DFT results

TmLu3Al8 intermetallic (space group P3m1, trigonal)
functional: DFT (r2SCAN)
average energy of a set of vacancies: 1.79 eV

ScTiSb (space group Pnma)
functional: r²SCAN+rVV10
average energy of a set of vacancies: 2.12 eV

Ba3Th3Ni2Zn4Si6 (space group C2/m, monoclinic)
functional: DFT (r2SCAN)
average energy of a set of vacancies: 1.91 eV

samarium ruthenium silicide Sm2RuSi (space group Amm2, orthorhombic)
functional: DFT (r2SCAN)
average energy of a set of vacancies: 2.13 eV

CsCl-type ScCu
functional: DFT (r2SCAN)
average energy of a set of vacancies: 1.55 eV

Sr2La2Bi3 intermetallic (space group I2_13, cubic)
functional: r²SCAN+rVV10
average energy of a set of vacancies: 1.26 eV

calcium cobalt ruthenium silicide CaCoRuSi2 (space group I-4m2, tetragonal)
functional: DFT (r2SCAN)
average energy of a set of vacancies: 2.35 eV

La8Ru3Si12 (space group P-6m2)
functional: DFT (r2SCAN)
average energy of a set of vacancies: 1.76 eV

Ta4Re intermetallic (space group I4/m, tetragonal)
functional: DFT (r2SCAN)
average energy of a set of vacancies: 3.35 eV

Mg2Cu3Si (space group P63/mmc)
functional: DFT (r2SCAN)
average energy of a set of vacancies: 1.20 eV

Ta4Co8Ga3Al intermetallic (space group Pm-3m, cubic)
functional: DFT (r2SCAN)
average energy of a set of vacancies: 1.84 eV

yttrium scandium germanide Y3Sc2Ge3 (space group P6_3/mcm, hexagonal)
functional: DFT (r2SCAN)
average energy of a set of vacancies: 2.02 eV

Mn3Ga intermetallic (space group I4/mmm, tetragonal)
functional: DFT (r2SCAN)
average energy of a set of vacancies: 1.26 eV

LiTiPt2 intermetallic (space group Fm-3m, cubic)
functional: DFT-PBEsol
average energy of a set of vacancies: 1.22 eV

Sr3CuZn2Si3 (space group Cmcm)
functional: DFT (r2SCAN)
average energy of a set of vacancies: 1.98 eV

1H-CaAlSi
functional: DFT (r2SCAN)
average energy of a set of vacancies: 1.14 eV

Co3GeSi5 (space group P3m1, trigonal)
functional: DFT (r2SCAN)
average energy of a set of vacancies: 1.42 eV

zirconium iron aluminum silicide Zr4Fe6AlSi (space group P-3m1, trigonal)
functional: DFT (r2SCAN)
average energy of a set of vacancies: 2.82 eV

LaRuSi (space group P4/nmm)
functional: DFT (r2SCAN)
average energy of a set of vacancies: 2.27 eV

NbSiSb (space group P4/nmm)
functional: DFT (r2SCAN)
average energy of a set of vacancies: 2.26 eV

hafnium titanium germanide Hf2TiGe2 (space group P4/mbm, tetragonal)
functional: DFT (r2SCAN)
average energy of a set of vacancies: 2.53 eV

Y4MgSi3 (space group I4/mcm)
functional: DFT (r2SCAN)
average energy of a set of vacancies: 1.83 eV

zirconium molybdenum silicide Zr2MoSi2 (space group P4/mbm, tetragonal)
functional: DFT (r2SCAN)
average energy of a set of vacancies: 2.90 eV

scandium platinum silicide ScPt5Si (space group P4/mmm, tetragonal)
functional: DFT-PBEsol
average energy of a set of vacancies: 1.82 eV

Dy5Lu3Ir2In2 intermetallic (space group F-43m, cubic)
functional: DFT-PBEsol
average energy of a set of vacancies: 2.05 eV

ZnSnBiSb (space group R3m)
functional: r²SCAN+rVV10
average energy of a set of vacancies: 1.13 eV

titanium beryllium germanide TiBeGe (space group P6_3/mmc, hexagonal)
functional: DFT (r2SCAN)
average energy of a set of vacancies: 1.05 eV

TaPd2 intermetallic (space group Immm, orthorhombic)
functional: DFT (r2SCAN)
average energy of a set of vacancies: 2.08 eV

protactinium germanide PaGe2 (space group Cmcm, orthorhombic)
functional: DFT (r2SCAN)
average energy of a set of vacancies: 1.89 eV

Nb5CoGa2 (space group I4/mcm)
functional: DFT (r2SCAN)
average energy of a set of vacancies: 2.26 eV

scandium zinc antimonide Sc5ZnSb3 (space group P6_3/mcm, hexagonal)
functional: r²SCAN+rVV10
average energy of a set of vacancies: 1.13 eV

yttrium zirconium germanide YZrGe2 (space group Pmn2_1, orthorhombic)
functional: DFT (r2SCAN)
average energy of a set of vacancies: 1.87 eV